Simulation summary

1. monoclinic Sr2TiIrO6 (C2/m): r2SCAN μ_Ti -0.04 μB, μ_Ir 0.44 μB
2. rhombohedral Ba6RhAg (R-3): r2SCAN μ_Rh 0.06 μB, μ_Ag -0.04 μB
3. orthorhombic CeFeO3: r²SCAN+U μ_Ce 0.94 μB
4. trigonal TlInPaCl6 (P-31c): r²SCAN+rVV10 μ_Pa 0.93 μB